First-principles data

At the DFT (PBE) level, a Mg-for-Ag substitution (MgAg) in SrAgAs in P63/mmc, no. 194 (1 out of 8) (remark: doubtful: it includes the strain energy of another functional's geometry) shows a ΔE_sub of 0.41 eV. According to hybrid DFT (HSE06), the (100) surface of Ga3AsSb2 in Imm2 (6.4 Å film) has an electron affinity χ of 4.34 eV. At the DFT-LDA level, a neutral Se vacancy (VSe) (site 3 of 3) in In3GaTeSe3 in P3m1, no. 156 (32-site supercell, all Δμ = 0 relative to the elemental phases) (remark: doubtful: it includes the strain energy of another functional's geometry) shows a formation energy E_f of 2.61 eV. According to hybrid DFT (HSE06), a (311) slab of SrB6 in Pm-3m, no. 221 (3.8 Å thick layer) has an ionization potential (IP) of 3.91 eV. According to DFT (PBE), a (100) slab of InAl2P2As in Imm2, no. 44 (4.0 Å thick layer) (remark: doubtful: it includes the strain energy of another functional's geometry) has a γ_surf of 0.58 J/m². At the LAK level, HfZr5Si2O16 in I-4m2, no. 119 (remark: doubtful: it includes the strain energy of another functional's geometry) shows a mixing enthalpy with respect to P-43m Zr3SiO8 and P-43m Hf3SiO8 of 0.491 meV per atom. According to DFT (r2SCAN), InAl2GaO6 in R3, no. 146 has a bulk modulus B of 218 GPa. At the DFT (PBE) level, InBi in P4/nmm shows a unit cell dimension a of 4.961 Å, a unit-cell parameter c of 5.087 Å, a crystallographic density D_x of 8.589 g/cm³, a mean nearest-neighbour distance of 3.158 Å and a minimum nearest-neighbour distance of 3.158 Å. When it is measured, a = 5.015, c = 4.781 Å. At the DFT-LDA level, a neutral In-on-Ga antisite (site 2 of 4) in InGa4AlN6 in P3m1 (36-atom cell, from the pure elements) (remark: doubtful: it includes the strain energy of another functional's geometry) shows a formation energy E_f of 1.06 eV. At the PBE+D3(BJ) level, a two-dimensional (2D) nanosheet of WSSe in R3m, no. 160 (1 monolayer) (remark: doubtful) shows an ionization potential (IP) of 5.02 eV. At the DFT (PBEsol) level, CaIn2 in P63/mmc, no. 194 shows a density of states N(E) averaged over approximately E_F ± 0.2 eV of 0.169 states/eV per atom. According to r2SCAN+rVV10, a sheet of GeBi2Te4 in R-3m (1 layer) has an ionization potential (IP) of 5.36 eV. At the HSEsol level, an As-for-S substitution (AsS) (site 1 of 4) in HfSnS4 in P3m1, no. 156 (1 out of 16) (remark: doubtful) shows a total spin moment per cell of 0.000 μ_B and a largest atomic spin magnetic moment of 0.000 μ_B. At the DFT (PBE) level, MgSc2Ga2 in P4/mbm, no. 127 shows a density of states N(E) averaged over approximately E_F ± 0.4 eV of 0.703 states/eV per atom. According to DFT (PBEsol), Ag2MgGeTeS3 in Cc, no. 9 has a computed energy gap of 0.70 eV. According to PET-OMat-S (machine-learned potential), a Se-for-As substitution (SeAs) in InAlAsSb in R3m, no. 160 (1 out of 7) has a ΔE_sub of -0.11 eV.